DFT results

| crystal | space group | method | bulk modulus [GPa] |
|---|---|---|---|
| Sc2AuAl | P4/mmm | HSE06 | 90 |